{"compound": "Sc2TiNbGe2", "space_group": "No. 115", "method": "HSE06", "E_f [eV atom⁻¹]": -0.80}
{"compound": "BaZn2GaGe", "space_group": "I-4m2", "method": "LDA+SOC", "remark": "doubtful: it includes the strain energy of another functional's geometry", "E_f [eV atom⁻¹]": -0.37}
{"compound": "BaSnS3", "space_group": "No. 167", "method": "r2SCAN+D3(BJ)-ATM", "E_f [eV atom⁻¹]": -1.32}
{"compound": "Mg2ScPb", "space_group": "No. 123", "method": "PBEsol", "E_f [eV atom⁻¹]": -0.29}
{"compound": "Heusler MnPd2Ge", "space_group": "No. 225", "method": "r²SCAN", "E_f [eV atom⁻¹]": -0.44}
{"compound": "Hf8Co2MgAg", "space_group": "No. 139", "method": "r²SCAN", "E_f [eV atom⁻¹]": -0.14}
{"compound": "AgAlSnTe4", "space_group": "No. 82", "method": "WC", "remark": "doubtful: it includes the strain energy of another functional's geometry", "E_f [eV atom⁻¹]": -0.19}
{"compound": "Al3Ru2", "space_group": "No. 164", "method": "RPA@r2SCAN", "E_f [eV atom⁻¹]": -0.42}
{"compound": "Mo2Ge", "space_group": "No. 164", "method": "LDA", "E_f [eV atom⁻¹]": 0.09}
{"compound": "Ti3VAl2N2", "space_group": "No. 156", "method": "PBEsol", "E_f [eV atom⁻¹]": -1.19}
{"compound": "CsRbThBaS4", "space_group": "No. 10", "method": "MACE-MPA-0 (machine-learned potential)", "E_f [eV atom⁻¹]": -1.79}
{"compound": "Y3SbTe2", "space_group": "No. 71", "method": "BEEF-vdW", "remark": "doubtful: it includes the strain energy of another functional's geometry", "E_f [eV atom⁻¹]": -1.26}
{"compound": "In4Al2P3Sb3", "space_group": "P3m1", "method": "r2SCAN+D3(BJ)", "remark": "doubtful: it includes the strain energy of another functional's geometry", "E_f [eV atom⁻¹]": -0.26}
{"compound": "Mo2RuIr5Al4", "space_group": "I4/mmm", "method": "PBEsol", "E_f [eV atom⁻¹]": -0.68}
{"compound": "Hf3RuCN3", "space_group": "No. 221", "method": "MACE-MPA-0 (machine-learned potential)", "E_f [eV atom⁻¹]": -1.17}
{"compound": "SrZn2GaSi", "space_group": "I4mm", "method": "LDA", "remark": "doubtful: it includes the strain energy of another functional's geometry", "E_f [eV atom⁻¹]": -0.38}
{"compound": "Cu2GaBO4", "space_group": "No. 82", "method": "RPA@r2SCAN", "E_f [eV atom⁻¹]": -1.57}
{"compound": "K2PdF3Cl", "space_group": "No. 38", "method": "r²SCAN", "E_f [eV atom⁻¹]": -2.20}
{"compound": "Ti2CdN", "space_group": "No. 63", "method": "PBEsol", "E_f [eV atom⁻¹]": -1.09}
{"compound": "Hf3Ge", "space_group": "No. 221", "method": "HSE06", "remark": "doubtful: it includes the strain energy of another functional's geometry", "E_f [eV atom⁻¹]": -0.24}
{"compound": "Y3PdNiCuAl3", "space_group": "No. 174", "method": "PBEsol", "E_f [eV atom⁻¹]": -0.66}
{"compound": "VAl", "space_group": "No. 65", "method": "r2SCAN-L", "E_f [eV atom⁻¹]": -0.28}
{"compound": "LaNbO4", "space_group": "No. 36", "method": "r2SCAN+rVV10", "E_f [eV atom⁻¹]": -3.44}
{"compound": "TaW2MoP4", "space_group": "No. 156", "method": "PET-OMAD-S (machine-learned potential)", "E_f [eV atom⁻¹]": -0.68}